Simulation summary

Crystal, Symmetry, System, Theory, Remark, Defect formation enthalpy ΔHf [eV]
Pt-Ga compound Pt2Ga3, "P-3m1, No. 164", "neutral Ga vacancy defect (Vac_Ga) (11-fold site), 30-atom supercell, Pt-rich conditions", DFT (PBEsol), -, 0.53
Ti3CN2, P-3m1, "neutral C vacancy, 24-atom cell, from the pure elements", r2SCAN meta-GGA, -, 1.44
La5YO9 (lanthanum yttrium oxide), "P3m1, No. 156", "neutral La vacancy defect (Vac_La) (site 5 of 5), vs. pure elements, 45 atoms/cell", DFT (PBE), -, 11.83
Ge2SbGaTe5, "P3m1, No. 156", "neutral Ge antisite on the Te site (Ge_Te) (next to 3 Sb), vs. pure elements, 36 atoms/cell", SevenNet-0 (machine-learned potential), doubtful: it includes the strain energy of another functional's geometry, 0.98